Calculated properties

## FrHgPuSe3 [Cmcm]
r2SCAN+rVV10 shifted to the HSE06 gap results
RI at 589 nm (along a): 2.97
refractive index n$_b$ at 589 nm: 2.48
real part of the refractive index for E ∥ c at 589 nm: 2.94

## Cs$_2$CdZrS$_4$ [Fddd]
r2SCAN+rVV10 shifted to the HSE06 gap results
RI at 589 nm (along a): 2.17
refractive index n$_b$ at 589 nm: 2.09
real part of the refractive index for E ∥ c at 589 nm: 2.06